Compound, Space group, Theory, Remark, Result
CdNpF6 (cadmium neptunium fluoride), No. 148, DFT-r2SCAN, -, electron effective mass m_n* (density of states) 22 m_e; CB effective density of states at 300 K 2.5e+21 cm^-3; spacing of the two lowest conduction bands in the spin channel of the CBM 0.07 eV; opposite-spin CB edge relative to the overall CB minimum 0.27 eV; VB1–VB2 splitting in the spin channel of the VBM 0.00 eV; energy spacing ΔE between the α- and β-spin valence-band tops 2.73 eV
K3CuH4 (potassium copper hydride), No. 59, DFT-r2SCAN, -, electron effective mass m_n* (density of states) 1.7 m_e; CB effective density of states at 300 K 5.6e+19 cm^-3; energy distance from the lowest conduction band to the next 0.15 eV; hole effective mass 2.1 m_e; density of states effective mass of holes 3.8 m_e; valence band effective density of states N_v at 300 K 1.8e+20 cm^-3
C30H28Co2N6O10, No. 2, r2SCAN+rVV10, -, electron effective mass m_n* (density of states) 18 m_e; CB effective density of states at 300 K 2e+21 cm^-3; spacing of the two lowest conduction bands in the spin channel of the CBM 0.39 eV; density of states effective mass of holes 19 m_e; valence band effective density of states N_v at 300 K 2.1e+21 cm^-3; VB1–VB2 splitting in the spin channel of the VBM 0.05 eV
CsHf2(AsO4)3, R-3c, DFT-r2SCAN, -, electron effective mass m_n* (density of states) 0.55 m_e; CB effective density of states at 300 K 1e+19 cm^-3; energy distance from the lowest conduction band to the next 0.63 eV; hole effective mass 11 m_e; density of states effective mass of holes 7.2 m_e; valence band effective density of states N_v at 300 K 4.9e+20 cm^-3
GeSb2Se4, No. 166, r2SCAN+rVV10, -, electron effective mass m_n* (density of states) 0.19 m_e; CB effective density of states at 300 K 2e+18 cm^-3; energy distance from the lowest conduction band to the next 0.54 eV; hole effective mass 0.22 m_e; density of states effective mass of holes 0.20 m_e; valence band effective density of states N_v at 300 K 2.3e+18 cm^-3
C18H14Cl2PdS2, No. 2, r2SCAN+rVV10, -, electron effective mass m_n* (density of states) 9.1 m_e; CB effective density of states at 300 K 6.9e+20 cm^-3; energy distance from the lowest conduction band to the next 0.00 eV; hole effective mass 26 m_e; density of states effective mass of holes 9.8 m_e; valence band effective density of states N_v at 300 K 7.7e+20 cm^-3
Fr2LiRh3F12 (francium lithium rhodium fluoride), No. 166, DFT-r2SCAN, -, electron effective mass m_n* (density of states) 13 m_e; CB effective density of states at 300 K 1.2e+21 cm^-3; energy distance from the lowest conduction band to the next 0.00 eV; hole effective mass 11 m_e; density of states effective mass of holes 11 m_e; valence band effective density of states N_v at 300 K 9.3e+20 cm^-3
Gd3BiO7, P-1, DFT-r2SCAN, -, electron effective mass m_n* (density of states) 0.80 m_e; CB effective density of states at 300 K 1.8e+19 cm^-3; spacing of the two lowest conduction bands in the spin channel of the CBM 0.91 eV; hole effective mass 5.3 m_e; density of states effective mass of holes 5.9 m_e; valence band effective density of states N_v at 300 K 3.6e+20 cm^-3
Cs2AgNpO6 (cesium silver neptunium oxide), No. 139, DFT-r2SCAN, "Its Ag is formally divalent, but has no moment here. Opposed spins weren't tried, and may lie lower and have a far wider gap, so this state and its values may be false", electron effective mass m_n* (density of states) 3.5 m_e; CB effective density of states at 300 K 1.6e+20 cm^-3; energy distance from the lowest conduction band to the next 0.20 eV; hole effective mass 2.5 m_e; density of states effective mass of holes 7.7 m_e; valence band effective density of states N_v at 300 K 5.4e+20 cm^-3
LiNiPO4, Pnma, r2SCAN+U, -, electron effective mass m_n* (density of states) 11 m_e; CB effective density of states at 300 K 9.8e+20 cm^-3; spacing of the two lowest conduction bands in the spin channel of the CBM 0.00 eV; hole effective mass 6.2 m_e; density of states effective mass of holes 12 m_e; valence band effective density of states N_v at 300 K 1e+21 cm^-3
Mg2MnBr6 (magnesium manganese bromide), No. 162, r2SCAN+U+rVV10, -, electron effective mass m_n* (density of states) 9.7 m_e; CB effective density of states at 300 K 7.6e+20 cm^-3; spacing of the two lowest conduction bands in the spin channel of the CBM 0.00 eV; hole effective mass 9.1 m_e; density of states effective mass of holes 20 m_e; valence band effective density of states N_v at 300 K 2.3e+21 cm^-3
Ga2CoTeO8, No. 65, r2SCAN+U, -, electron effective mass m_n* (density of states) 11 m_e; CB effective density of states at 300 K 9.7e+20 cm^-3; spacing of the two lowest conduction bands in the spin channel of the CBM 0.17 eV; hole effective mass 1.7 m_e; density of states effective mass of holes 1.7 m_e; valence band effective density of states N_v at 300 K 5.4e+19 cm^-3
Ba4BiAsBr2, P2/m, r2SCAN+rVV10, -, electron effective mass m_n* (density of states) 0.95 m_e; CB effective density of states at 300 K 2.3e+19 cm^-3; energy distance from the lowest conduction band to the next 0.00 eV; hole effective mass 1.0 m_e; density of states effective mass of holes 2.2 m_e; valence band effective density of states N_v at 300 K 8.4e+19 cm^-3
Fr3CeP2O8, No. 164, r2SCAN+U, -, electron effective mass m_n* (density of states) 14 m_e; CB effective density of states at 300 K 1.4e+21 cm^-3; spacing of the two lowest conduction bands in the spin channel of the CBM 0.00 eV; opposite-spin CB edge relative to the overall CB minimum 0.56 eV; density of states effective mass of holes 25 m_e; valence band effective density of states N_v at 300 K 3.1e+21 cm^-3
Tl2DyGaI6, R3, r2SCAN+rVV10, -, electron effective mass m_n* (density of states) 2.7 m_e; CB effective density of states at 300 K 1.1e+20 cm^-3; energy distance from the lowest conduction band to the next 0.07 eV; hole effective mass 0.85 m_e; density of states effective mass of holes 0.85 m_e; valence band effective density of states N_v at 300 K 2e+19 cm^-3
K2BaZn2Se4, C2/m, r2SCAN+rVV10, -, electron effective mass m_n* (density of states) 0.27 m_e; CB effective density of states at 300 K 3.6e+18 cm^-3; energy distance from the lowest conduction band to the next 0.44 eV; hole effective mass 0.96 m_e; density of states effective mass of holes 1.9 m_e; valence band effective density of states N_v at 300 K 6.5e+19 cm^-3
AcCrO4F, C2/m, DFT-r2SCAN, -, electron effective mass m_n* (density of states) 2.5 m_e; CB effective density of states at 300 K 1e+20 cm^-3; energy distance from the lowest conduction band to the next 0.09 eV; hole effective mass 7.5 m_e; density of states effective mass of holes 7.8 m_e; valence band effective density of states N_v at 300 K 5.5e+20 cm^-3
Tl3NpSb2Se6, C2/m, r2SCAN+rVV10, -, electron effective mass m_n* (density of states) 0.24 m_e; CB effective density of states at 300 K 3e+18 cm^-3; spacing of the two lowest conduction bands in the spin channel of the CBM 0.14 eV; hole effective mass 2.2 m_e; density of states effective mass of holes 2.9 m_e; valence band effective density of states N_v at 300 K 1.2e+20 cm^-3
orthorhombic InAgSe2, -, r2SCAN+rVV10, -, electron effective mass m_n* (density of states) 0.072 m_e; CB effective density of states at 300 K 4.9e+17 cm^-3; energy distance from the lowest conduction band to the next 1.28 eV; hole effective mass 0.76 m_e; density of states effective mass of holes 0.98 m_e; valence band effective density of states N_v at 300 K 2.4e+19 cm^-3
Tl2GaPaCl8 (thallium gallium protactinium chloride), No. 10, r2SCAN+rVV10, -, electron effective mass m_n* (density of states) 26 m_e; CB effective density of states at 300 K 3.4e+21 cm^-3; energy distance from the lowest conduction band to the next 0.23 eV; hole effective mass 2.6 m_e; density of states effective mass of holes 3.9 m_e; valence band effective density of states N_v at 300 K 2e+20 cm^-3
PbBeF4 (lead beryllium fluoride), No. 141, DFT-r2SCAN, -, electron effective mass m_n* (density of states) 6.1 m_e; CB effective density of states at 300 K 3.8e+20 cm^-3; energy distance from the lowest conduction band to the next 0.19 eV; hole effective mass 2.7 m_e; density of states effective mass of holes 8.0 m_e; valence band effective density of states N_v at 300 K 5.7e+20 cm^-3
NiNaHP2O7, No. 2, r2SCAN+U, -, electron effective mass m_n* (density of states) 22 m_e; CB effective density of states at 300 K 2.6e+21 cm^-3; spacing of the two lowest conduction bands in the spin channel of the CBM 0.01 eV; hole effective mass 33 m_e; density of states effective mass of holes 15 m_e; valence band effective density of states N_v at 300 K 1.5e+21 cm^-3
Li3PaSn2Te6, C2/m, r2SCAN+rVV10, -, electron effective mass m_n* (density of states) 18 m_e; CB effective density of states at 300 K 1.8e+21 cm^-3; energy distance from the lowest conduction band to the next 0.04 eV; hole effective mass 0.44 m_e; density of states effective mass of holes 0.83 m_e; valence band effective density of states N_v at 300 K 1.9e+19 cm^-3
Na7Ga2P5 (sodium gallium phosphide), No. 11, DFT-r2SCAN, -, electron effective mass m_n* (density of states) 0.98 m_e; CB effective density of states at 300 K 2.4e+19 cm^-3; energy distance from the lowest conduction band to the next 0.04 eV; hole effective mass 1.1 m_e; density of states effective mass of holes 1.8 m_e; valence band effective density of states N_v at 300 K 6.2e+19 cm^-3